[RPBE on r2SCAN+rVV10 geometries] isolated K atom on a suspended pristine 1T-ZrS2 monolayer (remark: not checked against measurements; may not be converged): cross-layer diffusion barrier starting at the landing site = 5.56 eV
[rev-vdW-DF2 on r2SCAN+rVV10 geometries] Co adatom on a free-standing 1T-SnS2 monolayer containing a single top-layer S vacancy (remark: not checked against measurements; from below, a trap on the path costs more to leave): activation energy for passing through the sheet from above, starting from the landing site = 1.34 eV, Ea for penetration of the sheet from below, from the landing site = 2.16 eV
[r2SCAN+rVV10] one Na atom on free-standing graphene with a trivacancy (remark: not checked against measurements): cross-layer diffusion barrier starting at the landing site = 1.77 eV
[RPBE on r2SCAN+rVV10 geometries] one Ga atom on free-standing pristine monolayer 1H-WS2 (remark: not checked against measurements): cross-layer diffusion barrier starting at the landing site = 6.06 eV